We ran r2SCAN+rVV10 on a bilayer with MoSSe on top of MoSe₂ and found that its binding energy is 17.4 meV/Å², its spacing is 3.54 Å and its interface dipole is -0.00633 eV.